Simulation summary

We ran HSE on the (010) facet of NaSnF2Cl [P21/m] (9.9-Å-thick slab) (remark: doubtful: it includes the strain energy of another functional's geometry) and found that its surface energy per unit area is 0.16 J m⁻².